Computed values

When Zr5Si3P (P63/mcm) is calculated with DFT (r2SCAN), the elastic stiffness C11 is 290 GPa, the elastic stiffness C12 is 73.4 GPa, the elastic stiffness C13 is 81.6 GPa, the elastic stiffness C33 is 202 GPa and the elastic stiffness C44 is 92.5 GPa.